DFT results

crystal	space group	case	method	shear modulus of elasticity [GPa]	modulus of elasticity in tension [GPa]
Co2PdPtGe2	Amm2	-	PBEsol	28	81
PtV4N3	P63/mmc	no spin	r2SCAN	130	342
ScZrFe3Ge	P63mc	-	r2SCAN	83	204
Re4Tc5Ge	Amm2	-	r2SCAN	114	306
Co2Al	Pnma	-	r2SCAN	69	181
Li2NiCoO4	C2/c	-	r²SCAN+U	96	239
NbO2F	Cmcm	-	r2SCAN	17	47
CoFe3V2O10	P1	-	r²SCAN+U	61	162